Calculated properties

When HfMoZn₄ (F4̄3m, cubic) is calculated with HSE06 hybrid DFT (remark: doubtful: it includes the strain energy of another functional's geometry), the energy of formation is -0.1 eV per atom.

We ran r2SCAN meta-GGA on Ba₂PtH₄ (I4/mmm, tetragonal) and found that its energy of formation is -0.7 eV per atom.

We ran DFT-LDA on CuIn (P6₃/mmc, hexagonal) and found that its energy of formation is 0.0 eV per atom.

When Mg2Zn3S3Se2 (Cm) is calculated with r2SCAN meta-GGA, the energy of formation is -1.2 eV per atom.